TiAg [Pm-3m] | LDA (VWN) | total magnetic moment per atom: 0.42 μB per atom
PdFeZn2 [P4/mmm], same cell size and shape as PdPtZn2 | rVV10 | total magnetic moment per atom: 0.58 μB per atom
iron monosilicide (FeSi) [P6/mmm] | DFT-r2SCAN | total magnetic moment per atom: 0.74 μB per atom; vs experimental value: FeSi (phase not stated): saturation moment per atom 0.1 μB (5 K, disordered alloy, per Fe atom, magnetisation measurements)
AuCrC2O6 [R-3] | DFT (LDA) (remark: doubtful) | total magnetic moment per atom: 0.30 μB per atom
CrAlO2Cl2 [Pmm2] | LDA (VWN) | total magnetic moment per atom: 0.50 μB per atom
IrCoAl2 [P4/mmm] | DFT-PBE | total magnetic moment per atom: 0.07 μB per atom
CaMnBi2 [P4/nmm], +3.6% (100) biaxial strain, out-of-plane dimension fixed | DFT-PBEsol | total magnetic moment per atom: 0.00 μB per atom
Mn2FeP12 [P-1] | DFT-PBE | total magnetic moment per atom: 0.00 μB per atom
Mn2Te3 [R-3c], +0.8% (0001) biaxial strain | DFT-PBEsol | total magnetic moment per atom: 0.00 μB per atom
TiHf2TaO8 [P2] | RPBE | total magnetic moment per atom: 0.07 μB per atom
BFN (Ba2FeNbO6) [P4/mmm], -3% (001) biaxial strain | DFT-PBE (remark: not the ground state) | total magnetic moment per atom: 0.41 μB per atom
rock-salt manganese monosulfide [Fm-3m], same cell size and shape as CdS | DFT (LDA) | total magnetic moment per atom: 2.47 μB per atom